ordered Hf₀.₅Ti₀.₅O₂ in C2/m, (1 0 0) surface, 18.3 Å film | r2SCAN+D3(BJ)-ATM | VBM depth below vacuum 5.96 eV
Ta3CP2 in R32 | r²SCAN | mixing energy relative to TaP and TaC in the P-6m2 structure 189.4 meV atom⁻¹
Ag, (0001) film, about 7 Å thick, with Cu for the outermost Ag | r²SCAN | near-Fermi-level density of states (DOS, window half-width ≈ 0.2 eV) 0.342 states/eV per atom
TiVO₄ in P-42₁m, (1 0 0) surface, 9.1 Å film | PW91 | net magnetization 0.17 μ_B/atom
NiFe in Cccm, (001) surface, 8.7 Å film | RPBE | work function φ 3.61 eV
ordered BiSbTe₀.₅Se₂.₅, atomically thin sheet | GGA-PBE | VBM depth below vacuum 5.64 eV
ordered Zr₀.₅Ti₀.₅O₂ in P2₁, (0 0 1) surface, 15.4 Å film | GGA-PBE | CBM depth below vacuum 1.62 eV
CdZnSe2 in Cm, (010) surface, 6.2 Å film | GGA-PBEsol | E_surf 0.35 J/m²